Simulation summary

Formula & Space group & Case & Theory & Remark & Result \\
\hline
cubic SRO & - & - & LDA & not the ground state & density of states within about 0.2 eV of the Fermi level 0.753 states/eV per atom; spin polarisation near the Fermi level 12.14 % \\
scandium monotelluride & Fm$\bar{3}$m & - & GGA-PBE & - & density of states within about 0.2 eV of the Fermi level 0.795 states/eV per atom; mean Fermi velocity 5.358 10⁵ m/s \\
PdBi$_2$ & I4/mmm & biaxially strained by -2.4% in the (001) plane & GGA-PBEsol & - & density of states within about 0.2 eV of the Fermi level 0.400 states/eV per atom; mean Fermi velocity 9.144 10⁵ m/s \\
CrMoW$_2$N$_4$ & P$\bar{3}$m1 & -3% axial strain in the [0001] direction & LDA & doubtful: the average over energy may be far from the value at the Fermi level itself, and can even change the other way & density of states within about 0.2 eV of the Fermi level 0.457 states/eV per atom \\